Computed values

When a complex of a substitutional Ga impurity and a substitutional Sb impurity in Ge (at the measured lattice, charge 0, atom: Sb with 1 Ga at 2.61 Å and 3 Ge at 2.61 Å, part of the defect) is calculated with HSE06 ΔSCF on r2SCAN geometries (remark: such values missed their lab check, which had only other elements; one k-point can split like atoms by about 0.3 eV), the Sb 3d binding energy minus that of antimony substituting for germanium in charge state +1 is -0.47 eV. We ran r2SCAN ΔSCF on a complex of Si-site Sb and a F interstitial defect in zinc-blende GeSi (space group F4̄3m) (an ordered alloy, charge 0, atom: Sb with 1 F at 2.57 Å and 4 Ge at 2.59 to 2.64 Å, part of the defect) (remark: such values missed their lab check, which had only other elements; one k-point can split like atoms by about 0.3 eV) and found that its Sb 3d binding energy minus that of antimony substituting for silicon in charge state +1 is -0.36 eV, its initial-state component of the Sb 3d XPS chemical shift, referenced to antimony substituting for silicon in the +1 charge state is -0.36 eV and its final-state screening term in ΔEB(Sb 3d) relative to Sb_Si(q = +1) is 0.00 eV.